Simulation summary

r2SCAN+rVV10 run on ZrO₂ in the polar orthorhombic Pca2_1 structure with Ce replacing 6.25% of the cations, the dopants filling adjacent (001) cation planes of the polar phase in turn, tetragonal-phase-mediated homogeneous ferroelectric switching, Zr₃₀Ce₂O₆₄ supercell, zero external stress finished: volume per cation site (at the transition state) = 34.41 Å³, theoretical band gap (at the transition state) = 2.53 eV
r2SCAN+rVV10 run on Pca2_1 Hf₀.₅Zr₀.₅O₂:Sc with 6.25% Sc on the cation sublattice and 1.56% compensating plus 1.56% uncompensated V_O on the O sublattice, fully relaxed, one Hf₁₅Zr₁₅Sc₂O₆₂ SQS, uniform switching through the tetragonal P4_2/nmc structure finished: volume per cation site (at the transition state) = 33.43 Å³, theoretical band gap (at the transition state) = 1.56 eV
r2SCAN+rVV10 run on t-phase ZrO₂ (space group P42/nmc) with 12.5 cation% Gd and 12.5 cation% Ta, no applied stress, one SQS realization with cell contents Zr₂₄Gd₄Ta₄O₆₄ finished: volume per cation site = 34.22 Å³
r2SCAN+rVV10 run on Y- and Ta-codoped o-ZrO₂ (Pca2₁), Y at 6.25% and Ta at 6.25% of the cation sublattice, no applied stress, one SQS realization with cell contents Zr₂₈Y₂Ta₂O₆₄ finished: volume per cation site = 34.02 Å³, mean polar displacement of the anions from their fluorite sites = 0.286 Å